Calculated properties

Calculations on intermetallic GdCd2 (P6/mmm, no. 191) with r²SCAN yield a site moments (Gd) of 7.36 μB.